DFT results

At the HSE level, Sc$_{2}$BeS$_{4}$ [No. 62] shows a computed E$_{g}$ (direct) of 2.80 eV.
At the HSE level, Ba$_{11}$Sb$_{4}$Te$_{5}$ [No. 9] shows a computed E$_{g}$ (direct) of 1.74 eV and a computed band gap with SOC of 1.56 eV.
According to HSE06+D3, Li$_{2}$Ca$_{5}$(CO$_{3}$)$_{6}$·2H$_{2}$O [No. 7] has a computed E$_{g}$ (direct) of 6.68 eV, a volumetric mass density of 2.50 g/cm³ and a formation energy with respect to competing phases of 31 meV per atom.
At the HSE level, SnCdAs$_{4}$ [No. 62] shows a computed E$_{g}$ (direct) of 0.07 eV.